DFT results

## rhombohedral NbKO3, potassium-site lead, 1 in 7
rVV10 results
calculated largest Eg near the Fermi energy: 1.802 eV
calculated ε(lowest unoccupied) − ε(highest occupied): 0.000 eV

## FePO4 (C2221), iron-site manganese, 1 in 4
DD-RSH-CAM results
remark: not the ground state
calculated largest Eg near the Fermi energy: 6.532 eV
calculated ε(lowest unoccupied) − ε(highest occupied): 6.532 eV
net spin magnetisation per cell: 19 μB
highest spin magnetic moment among all atomic sites: 4.318 μB

## Hf2TiGeO8 (P2/m)
LDA results
calculated largest Eg near the Fermi energy: 2.053 eV
calculated ε(lowest unoccupied) − ε(highest occupied): 2.053 eV

## Zr3Lu4O12 (P-1), zirconium-site vanadium (site 2 of 2), 1 in 6
HSE results
remark: doubtful
calculated largest Eg near the Fermi energy: 3.140 eV

## Hg5O4Cl2 (Ibam)
HSE results
calculated largest Eg near the Fermi energy: 1.447 eV
calculated ε(lowest unoccupied) − ε(highest occupied): 1.447 eV

## antiperovskite SnCa3O (Pm-3m)
HSE results
calculated largest Eg near the Fermi energy: 0.381 eV
calculated ε(lowest unoccupied) − ε(highest occupied): 0.381 eV

## Ba3V2O8 (R-3m), Ti substituting for V, 1 in 4
HSE results
remark: doubtful: the cells may differ in a second way, such as a distortion that only some of them made, so their differences needn't come from the stated change
calculated largest Eg near the Fermi energy: 4.630 eV
calculated ε(lowest unoccupied) − ε(highest occupied): 0.000 eV
experiment: undoped Ba3V2O8 (rhombohedral, R-3m): optical gap = 4.0 eV (fundamental absorption boundary, optical absorption)

## GeSi5 (Amm2), germanium-site tin, 1 in 12
M06-SX results
calculated largest Eg near the Fermi energy: 0.801 eV
calculated ε(lowest unoccupied) − ε(highest occupied): 0.801 eV

## ZnCa5O6 (C2/m)
HSE results
calculated largest Eg near the Fermi energy: 5.133 eV
calculated ε(lowest unoccupied) − ε(highest occupied): 5.133 eV

## Bi2SnBa2 (Cc)
HSE results
calculated largest Eg near the Fermi energy: 0.302 eV
calculated ε(lowest unoccupied) − ε(highest occupied): 0.302 eV

## HgCu2GeS3Te (Cm)
MN12-SX results
calculated largest Eg near the Fermi energy: 0.762 eV
calculated ε(lowest unoccupied) − ε(highest occupied): 0.762 eV

## AgGaSe2 (P-4m2), Cd substituting for Ga, 1 in 8
mBJ results
calculated largest Eg near the Fermi energy: 1.116 eV
calculated ε(lowest unoccupied) − ε(highest occupied): 0.000 eV
experiment: undoped AgGaSe2 (chalcopyrite, I-42d): band gap = 1.74 eV (direct)

## Rb2TiBr6 (Fm-3m)
HSE results
calculated largest Eg near the Fermi energy: 2.656 eV
calculated ε(lowest unoccupied) − ε(highest occupied): 2.656 eV

## BiTi5Mg3O15 (P1), close pair
HISS results
calculated largest Eg near the Fermi energy: 2.773 eV
calculated ε(lowest unoccupied) − ε(highest occupied): 2.773 eV

## Ba2Se3S (P1), N substituting for S, 16.7% N
HSE results
calculated largest Eg near the Fermi energy: 1.503 eV
calculated ε(lowest unoccupied) − ε(highest occupied): 1.503 eV
net spin magnetisation per cell: 1 μB
highest spin magnetic moment among all atomic sites: 0.571 μB

## AlGa6P3As4 (Cm), gallium-site lead (site 3 of 6), 1 in 18
HSE results
calculated largest Eg near the Fermi energy: 1.132 eV
calculated ε(lowest unoccupied) − ε(highest occupied): 0.000 eV